{"compound": "amorphous gallium zinc oxide with an atomic Ga:Zn ratio of 1:5", "system": "O atom (bonded to 4 Zn; 2.78 Å from the defect) at an O vacancy holding two H (charge 0; as two H on metals; the missing O was bonded to 4 Zn; nearest metals Zn at 1.6 Å, Zn at 2.1 Å, Zn at 2.1 Å, Zn at 2.7 Å and Zn at 3.5 Å)", "method": "r²SCAN", "remark": "not checked against measurements; a learned potential made the glass; includes a lasting rearrangement of the glass; with the core hole its sign may differ", "initial-state ΔBE(O 1s) vs. the O mean in the defect-free film [eV]": -0.13, "ΔE_B(O 1s, initial state) with respect to the same site in the defect-free cell [eV]": -0.04}
{"compound": "amorphous gallium zinc oxide with an atomic Ga:Zn ratio of 5:1", "system": "O atom (bonded to 3 Ga; 2.38 Å from the defect) at interstitial H (charge -1; as H on metal; nearest metals Ga at 1.7 Å, Ga at 1.9 Å, Ga at 2.7 Å, Ga at 3.3 Å and Ga at 3.4 Å)", "method": "r²SCAN", "remark": "not checked against measurements; a learned potential made the glass; usually not the lowest form at this charge; without the cell's charged background, about 0.2 eV higher per unit of positive charge; with the core hole its sign may differ", "initial-state ΔBE(O 1s) vs. the O mean in the defect-free film [eV]": 0.23, "ΔE_B(O 1s, initial state) with respect to the same site in the defect-free cell [eV]": -0.58}
{"compound": "amorphous gallium zinc oxide with an atomic Ga:Zn ratio of 2:1", "system": "O atom (neighbours Ga at 1.85 Å (which has 4 O), Ga at 1.91 Å (5 O), Ga at 2.00 Å (4 O); 2.62 Å from the defect) at interstitial H (charge -1; as H on metal; nearest metals Ga at 1.6 Å, Ga at 2.5 Å, Ga at 2.9 Å, Ga at 3.0 Å and Ga at 3.2 Å)", "method": "r²SCAN", "remark": "not checked against measurements; a learned potential made the glass; usually not the lowest form at this charge; without the cell's charged background, about 0.2 eV higher per unit of positive charge; with the core hole its sign may differ", "initial-state ΔBE(O 1s) vs. the O mean in the defect-free film [eV]": 0.06, "ΔE_B(O 1s, initial state) with respect to the same site in the defect-free cell [eV]": -0.74}